PBEsol on HSE06 geometries predicts that the B-vacancy pair (B(Ga)–V(Ga)) in GaAs (charge -1, spin 1, about Cs symmetry, nucleus: Ga with 4 As at 2.44 to 2.50 Å, 4.32 Å from the atom with the most spin, mean of 2 alike) (remark: the isotropic part lacks core polarization) has an isotropic hyperfine parameter a(⁶⁹Ga) of -4.19 MHz and an anisotropic part (A∥ − a_iso)/2 of the ⁶⁹Ga hyperfine interaction of 0.91 MHz.

HSE06 gives the S-vacancy pair (S(O)–V(Ga)) in beta-Ga2O3 (charge 0, spin 1/2, on the Ga site with 4 O at a mean 1.84 Å and the O site with 3 Ga at a mean 1.87 Å, about C1 symmetry, nucleus: Ga with 6 O at 1.95 to 2.13 Å, 3.43 Å from the atom with the most spin) (remark: a lower, rearranged state exists; the isotropic part lacks core polarization) an isotropic hyperfine parameter a(⁶⁹Ga) of -27.5 MHz and an anisotropic part (A∥ − a_iso)/2 of the ⁶⁹Ga hyperfine interaction of 0.20 MHz.

r2SCAN on HSE06 geometries predicts that Li on Ga's site next to S on N's site in wurtzite GaN (P63mc) (charge +1, spin 1, about Cs symmetry, nucleus: Ga with 4 N at 1.94 to 1.95 Å, 3.53 Å from the atom with the most spin, mean of 2 alike) (remark: the isotropic part lacks core polarization; in a test radical the isotropic part was over 25% off the all-electron value) has an isotropic hyperfine parameter a(⁶⁹Ga) of -7.75 MHz and an anisotropic part (A∥ − a_iso)/2 of the ⁶⁹Ga hyperfine interaction of 0.30 MHz.